First-principles data

bare TiC(100); r2SCAN+rVV10; d-band centre of top-layer Ti relative to the Fermi level 1.91 eV